DFT results

Formula  Symmetry  System  Method  Remark  Result
hexagonal cupric sulfide  -  V$_{\mathrm{Cu}}^{×}$ defect (4-fold site), 36-atom cell, S-rich  WC  doubtful: it includes the strain energy of another functional's geometry  formation energy 0.55 eV
Al1 Ba2 Pt2  R$\bar{3}$m, no. 166  (10$\bar{1}$1) slab, 15.0 Å film  HSE06  doubtful: the cells may differ in a second way, such as a distortion that only some of them made, so their differences needn't come from the stated change  work function 2.84 eV
Al1 Ga4 Rh1  I4/mcm, no. 140  Si$_{\mathrm{Al}}$ defect, 1 in 4  r2SCAN  doubtful  density of states within about 0.4 eV of the Fermi level 0.305 states/eV per atom
ordered ScP$_{0.5}$As$_{0.5}$  R$\bar{3}$m, no. 166  Li$_{\mathrm{i}}^{×}$ defect, 28-atom cell, from the pure elements  AM05  doubtful: it includes the strain energy of another functional's geometry  formation energy 0.47 eV
In4 Sc1 Y3  -  (110)-oriented film, about 10 Å thick, with Al for the outermost In  LDA  -  work function 3.18 eV
Ba1 Ga2 Ir1 Pt1  P4/nmm, no. 129  -  r2SCAN+SOC  -  volume 20.5 Å³ per atom
Al1 Bi1 F6  R$\bar{3}$, no. 148  V$_{\mathrm{Bi}}^{×}$ defect, 32-atom cell  r2SCAN  -  mean outward shift of the defect site's first shell of neighbours 0.165 Å; largest shift of a host atom 0.216 Å
In2AlGaS4  C2  -  PBEsol  doubtful  mean distance from Ga to its 4 nearest neighbours 2.313 Å
Ba2 Ga2 O5  C2/m, no. 12  -  SCAN  -  mean electron effective mass 0.36 electron masses
lithium hexahydridoplatinate(IV)  Fm$\bar{3}$m, no. 225  (111) slab, 7.6 Å film  PET-OMat-S (machine-learned potential)  -  surface energy 0.11 J/m²
Ba1 Cd2 Cs2 Se4  C2/m, no. 12  Cl$_{\mathrm{Se}}$ defect (3-fold site), 1 in 12  GW (G0W0@r2SCAN)  doubtful  calculated widest gap near the Fermi level 1.020 eV
Ir1 Ru1  P$\bar{6}$m2, no. 187  (11$\bar{2}$0) slab, 6.8 Å film  rev-vdW-DF2  doubtful: it includes the strain energy of another functional's geometry  surface energy 3.68 J/m²